r2SCAN+rVV10 run on amorphous phase of Si3N4, one Kr atom, static structure, most stable location in one simulation box, center-to-nearest-atom distance in undisturbed glass: 2.53 Å, shortest contact: Kr···N 2.70 Å (remark: a learned potential made the glass) finished: QTAIM charge of Kr = -0.01 e, maximum displacement d_max of any glass atom = 0.18 angstrom, strain energy E_strain of the host glass = 0.32 eV
r2SCAN+rVV10 run on amorphous phase of AlN, one Kr atom, at the transition state in the bottleneck of one simulation cell, centered 1.99 Å from the nearest atom of the unperturbed glass, shortest contact Kr···Al 2.35 Å (remark: a learned potential made the glass; bonds of the glass change; a lower path may be missing) finished: QTAIM charge of Kr = -0.22 e, maximum displacement d_max of any glass atom = 0.59 angstrom, strain energy E_strain of the host glass = 2.68 eV
r2SCAN+rVV10 run on phosphosilicate glass (PSG) with P:Si = 1:8 (Si32P4O74 model), one Kr atom, static structure, most stable location in one simulation box, center-to-nearest-atom distance in undisturbed glass: 3.02 Å, shortest contact: Kr···O 3.21 Å (remark: the glass is a bond-switching model) finished: QTAIM charge of Kr = 0.02 e, maximum displacement d_max of any glass atom = 0.35 angstrom, strain energy E_strain of the host glass = 0.02 eV
r2SCAN+rVV10 run on SiO2 glass with six Si atoms per OH group (represented by Si36O75H6), one Kr atom, static structure, most stable location in one simulation box, center-to-nearest-atom distance in undisturbed glass: 3.26 Å, shortest contact: Kr···O 3.29 Å (remark: the glass is a bond-switching model) finished: QTAIM charge of Kr = 0.01 e, maximum displacement d_max of any glass atom = 0.04 angstrom, strain energy E_strain of the host glass = 0.00 eV
r2SCAN+rVV10 run on amorphous phase of Al2O3, one Kr atom, static structure, most stable location in one simulation box, center-to-nearest-atom distance in undisturbed glass: 2.5 Å, shortest contact: Kr···O 2.72 Å (remark: a learned potential made the glass; bonds of the glass change) finished: QTAIM charge of Kr = -0.03 e, maximum displacement d_max of any glass atom = 0.31 angstrom, strain energy E_strain of the host glass = 0.57 eV
r2SCAN+rVV10 run on amorphous SiO2 of low density, one Kr atom, at one cell's lowest site, centred 3.42 Å from the nearest atom of the undisturbed glass, closest contact Kr to O 3.44 Å, at rest (remark: the glass is a bond-switching model) finished: QTAIM charge of Kr = 0.01 e, maximum displacement d_max of any glass atom = 0.03 angstrom, strain energy E_strain of the host glass = 0.00 eV
r2SCAN+rVV10 run on borophosphosilicate glass (Si28B6P4O75, B:P:Si = 3:2:14), one Kr atom, static structure, most stable location in one simulation box, center-to-nearest-atom distance in undisturbed glass: 3.02 Å, shortest contact: Kr···O 3.15 Å (remark: the glass is a bond-switching model) finished: QTAIM charge of Kr = 0.02 e, maximum displacement d_max of any glass atom = 0.14 angstrom, strain energy E_strain of the host glass = 0.02 eV